Ca2IrPt3Al4 (space group C222), Si substituting for Al (site 1 of 3), 1 in 12 | r2SCAN | density of states within about 0.4 eV of the Fermi energy 0.390 states/eV per atom
orthorhombic BaHgSnS<sub>4</sub> (space group #40), Cs<sub>Ba</sub>, 1 of 4 replaced | r2SCAN+SOC | ΔE<sub>sub</sub> 3.93 eV